## Si(100)-(2×1) dimer rows capped with one H per dimer atom, 6.8 H per nm² swapped for Cl, one impact of a neutral 25 eV Ar atom, incident at 90° to the surface plane, undeflected path 1.95 Å from Cl and 1.23 Å from Si, respectively 1.9 Å above and 2.5 Å below the highest host atom, depth positive below that atom, target temperature 0 K
r²SCAN molecular dynamics results
remark: one trajectory, not a mean
kinetic energy of the impinging particle at a simulation time of 39.2 fs: 19.30 eV
kinetic energy of the impinging particle at a simulation time of 45.9 fs: 19.17 eV
kinetic energy of the impinging particle at a simulation time of 66.5 fs: 4.94 eV
kinetic energy of the impinging particle at a simulation time of 118.3 fs: 0.01 eV
kinetic energy of the impinging particle at a simulation time of 328.3 fs: 0.26 eV
kinetic energy of the impinging particle at a simulation time of 487.3 fs: 0.33 eV